Calculated properties

When Hf₄Te₃Se₅ (Pm, #6) is calculated with r²SCAN, the total magnetic moment per atom is 0.00 μB per atom.
We ran r2SCAN+rVV10 on a (102) slab of AgZn₂AlTe₄ (I4̄2m, #121) and found that its surface energy σ is 0.45 J m⁻².
When AgGaGe₂AsP₃ (P1, #1) (temperature: 300, grain: 50) is calculated with HSE06, the lattice part of the thermal conductivity parallel to c at 300 K (Boltzmann transport theory, HSE06 hybrid DFT) is 14.25 W/(m K) and the fraction of bulk lattice thermal conductivity retained at a grain size of 50 nm at 300 K (HSE06) is 27 %.
We ran r²SCAN on SrCa₃Al₃Si₅ (P3m1, #156) and found that its mean atomic volume is 22.5 Å3/atom.
When CdBe₂Te₃ (Cc, #9) is calculated with HSE06, the computed lowest direct bandgap is 2.97 eV.
When Sn₁₆O₃₁ (Fmm2, #42) (gap: G0W0, wavelength: 589, thickness: 500) is calculated with r2SCAN with independent particles and G0W0's gap, where absorption reaches 1 per μm (remark: by direct transitions alone, 0.23 eV above the indirect gap), the E(α = 1 μm⁻¹) is 2.68 eV.
We ran r2SCAN+rVV10 on InSb₄Te₇ (P3̄m1, #164) and found that its modulus of rigidity (G) is 17 GPa and its E-modulus is 43 GPa.
We ran strained cells' stresses (r2SCAN) on Li₃Hf₂Zr₂Ni₄In₃Pb (Cm, #8) (temperature: 300, bands: hse06, carriers: electrons, doping: 19) and found that its longitudinal modulus used as AMSET input is 217 GPa.
When the (101) surface of MnCo2Ga4 (P4/mmm) is calculated with r²SCAN, the surface energy σ is 1.50 J m⁻².
We ran r2SCAN+rVV10 on a (102̄) slab of K₃AgAl₄O₈ (P2₁/c, #14) and found that its surface energy σ is 1.30 J m⁻².
We ran PBEsol on a (101̄2) slab of V₄N₅ (P6₃/mmc, #194) and found that its surface energy σ is 2.83 J m⁻².
We ran HSE06 on Ga2SbP (I-42d) and found that its computed lowest direct bandgap is 1.71 eV.
We ran r²SCAN on Ag₂Al₇ (P3̄1m, #162) and found that its line resistivity at 8 nm linewidth and 300 K (square cross-section, r2SCAN with any spin-orbit coupling correction) is 12.9 micro-ohm cm, its Drude momentum relaxation time of electrons at 300 K in r2SCAN, with any spin-orbit coupling correction included is 10.6 fs, its ρph(77 K) from Ziman's formula (r2SCAN, with any SOC correction) is 0.83 micro-ohm cm, its plasma frequency (r2SCAN, with any SOC correction) is 8.32 eV, its phonon-limited TCR at 300 K (r2SCAN, including any SOC correction) is 0.384 % per K and its r2SCAN electrical resistivity anisotropy ratio (max/min, including any SOC correction) is 1.04.
We ran r²SCAN on D019 WIr₃ (P6₃/mmc, #194) and found that its modulus of rigidity (G) is 209 GPa and its E-modulus is 531 GPa.
We ran r²SCAN on PaTa₂B₃O₁₂ (C2/c, #15) and found that its mean atomic volume is 9.5 Å3/atom.
We ran HSE06 on Ga₂Ge₂O₇ (C2/m, #12) and found that its total magnetic moment per atom is 0.00 μB per atom.